DFT results

Within DFT (r2SCAN), the (11-20) surface of Ba2Pt2Al (R-3m) (4.4 Å film) is found to have a surface energy σ of 0.64 J/m2. Al substituting for Pt in CaYPt2 (Fm-3m) (1 in 16) was studied in SevenNet-0 (machine-learned potential), where its substitution energy equals 1.11 eV. Within SCAN+rVV10, a Rb dopant on a K site in KCdCO₃F (#188) (1-in-6 replacement) (remark: doubtful: it includes the strain energy of another functional's geometry) is found to have a substitution energy of 0.03 eV. The (001) surface of orthorhombic VF3 (Pnma) (7.8 Å thick) was studied in r²SCAN+rVV10, where its surface energy σ equals 0.98 J/m2. TiMo3C2N2 (P-6m2) was studied in DFT (r2SCAN), where its DOS within ~0.4 eV of E_F equals 0.505 states/eV per atom. Within hybrid DFT (HSE06), the (100) surface of tetragonal InSn3 (I4/mmm) (4.7 Å thick) is found to have a calculated band-gap energy of 0.00 eV. The (100) surface of orthorhombic FrAuSe (Cmcm) (10.9 Å thick) was studied in sX-LDA (remark: doubtful: it includes the strain energy of another functional's geometry), where its surface energy σ equals 0.18 J/m2. Within rev-vdW-DF2, Te_Se (site 1 of 4) in 4H-NbSe2 (with 4.17% tellurium) is found to have a DOS within ~0.4 eV of E_F of 0.751 states/eV per atom. A neutral Sc-on-Co antisite in Sc3Co2Pd (P4/mmm) (24-atom cell, from the pure elements) was studied in DFT-PBEsol, where its energy of formation equals 2.10 eV. Within r²SCAN+SOC, the (100) surface of tetragonal IrPdZnSn (I-4m2) (10.3 Å thick) is found to have a DOS within ~0.2 eV of E_F of 0.390 states/eV per atom. Within BEEF-vdW, the (110) surface of Au3Cu2 (I4/mmm) (8.0 Å film) is found to have a DOS within ~0.2 eV of E_F of 0.289 states/eV per atom. Within PET-OMat-S (machine-learned potential), the (001) surface of ferberite (FeWO4) (P2/c) (9.8 Å thick) is found to have a surface energy σ of 1.02 J/m2.